DFT results

formula  space group  system  method  result
orthorhombic PdHfSi2(010) slab  Pmc2_1  slab thickness = 13.9 Å  HSE06 hybrid DFT  WF 3.38 eV
AgCu3Ni2Sn2  R-3m  -  MACE-MPA-0 (machine-learned potential)  mean atomic volume 14.6 A^3/atom
WSi4C5  R3m  V substituting for W, 1 in 4  DFT (PBEsol)  DOS near E_F (about ±0.4 eV) 0.230 states/eV per atom
monoclinic ordered In0.625Al0.375Sb  Cm  neutral V_In defect (site 4 of 5), 48-atom supercell, referenced to the pure elements  MACE-MPA-0 (machine-learned potential)  formation energy E_f 1.14 eV